compound	space group	case	functional	remark	result
monoclinic Mg2Sn3O8 (100) surface	C2/m	14.8 Å film	PBE+D3(BJ)	-	calculated smallest direct gap 2.574 eV
trigonal ordered Si0.5Ge0.5	P3m1	neutral vacant Si site (site 3 of 6), 36-atom cell, Si-rich	DFT-PBEsol	doubtful	defect formation energy 2.46 eV
monoclinic ordered In0.5Ga0.5AlO3	Cm	neutral vacant O site (next to 2 Al and 1 Ga), 30-atom cell, from the pure elements	DFT-PBE	-	defect formation energy 4.62 eV
triclinic Al3InGa2As6	P1	-	PBEsol+D3(BJ)	doubtful: it includes the strain energy of another functional's geometry	energy of formation -0.30 eV/atom